crystal  system  method  remark  result
fcc Ir(100) with one adsorbed Ru atom per cell  118 Å² surface cell  PBEsol + Boltzmann transport  the same calculation in r2SCAN missed its lab check  non-specularity 1 − p of electron scattering (0 if specular) 0.539; resistivity increase due to surface scattering times film thickness, per surface, for thick films 3.96 μΩ cm nm; per-defect diffuse scattering cross section 32.7 Å²; rise in ρd above the clean-surface value, normalised to one defect per nm² 2.40 μΩ cm nm
bcc Mo(110) with 8.0 C atoms per nm², deposited at random and annealed  mean of 2 samples, 112 Å² surface cell  r2SCAN + Boltzmann transport  this method missed its lab check  non-specularity 1 − p of electron scattering (0 if specular) 0.754; direction-averaged (ρ − ρ_bulk)·d per surface of a thick film 7.94 μΩ cm nm; surface-scattering contribution to the resistivity–thickness product per surface, thick-film limit, current along [001] 9.25 μΩ cm nm; surface-scattering contribution to the resistivity–thickness product per surface, thick-film limit, current along [1-10] 6.63 μΩ cm nm
bcc W(100) roughened by 0.25 monolayer of its own atoms on random lattice sites  mean of 2 samples, 161 Å² surface cell  PBEsol + SOC + Boltzmann transport  the same calculation in r2SCAN missed its lab check; the bare face reconstructs in this cell  non-specularity 1 − p of electron scattering (0 if specular) 0.779; resistivity increase due to surface scattering times film thickness, per surface, for thick films 15.75 μΩ cm nm
hcp Ru(10-10) roughened by a compact island of about half a monolayer of its own atoms  cut with its top layer 0.78 Å above the next, 92 Å² surface cell  r2SCAN + Boltzmann transport  this method missed its lab check  non-specularity 1 − p of electron scattering (0 if specular) 0.851; direction-averaged (ρ − ρ_bulk)·d per surface of a thick film 5.75 μΩ cm nm; surface-scattering contribution to the resistivity–thickness product per surface, thick-film limit, current along [1-210] 7.86 μΩ cm nm; surface-scattering contribution to the resistivity–thickness product per surface, thick-film limit, current along [0001] 3.66 μΩ cm nm
Al-terminated θ-CuAl2(001) surface with one Cl adatom per supercell  144 Å² surface cell  PBEsol + Boltzmann transport  the same calculation in r2SCAN missed its lab check on pure metals  non-specularity 1 − p of electron scattering (0 if specular) 0.266; resistivity increase due to surface scattering times film thickness, per surface, for thick films 5.04 μΩ cm nm; per-defect diffuse scattering cross section 13.4 Å²; rise in ρd above the clean-surface value, normalised to one defect per nm² 2.55 μΩ cm nm
CsCl-type NiAl(110) roughened by a two-layer-high mound of about one monolayer of its own atoms  93 Å² surface cell  LAK + Boltzmann transport  the same calculation in r2SCAN missed its lab check on pure metals  non-specularity 1 − p of electron scattering (0 if specular) 0.896; direction-averaged (ρ − ρ_bulk)·d per surface of a thick film 12.46 μΩ cm nm; surface-scattering contribution to the resistivity–thickness product per surface, thick-film limit, current along [001] 8.51 μΩ cm nm; surface-scattering contribution to the resistivity–thickness product per surface, thick-film limit, current along [1-10] 16.43 μΩ cm nm
fcc Cu(100) with an ordered adlayer of one O atom per primitive surface cell  primitive surface cell  LAK + Boltzmann transport  the same calculation in r2SCAN missed its lab check; the layer's order was imposed; the layer has no moiré or disorder to scatter from  non-specularity 1 − p of electron scattering (0 if specular) 0.003; resistivity increase due to surface scattering times film thickness, per surface, for thick films 0.04 μΩ cm nm